{"compound": "methyl alcohol adsorbed on a bare (100)-oriented TiC substrate", "system": "molecularly adsorbed at 0.82 per nm²", "method": "RPBE", "d_min(O_ads-Ti_surf) [Å]": 2.43}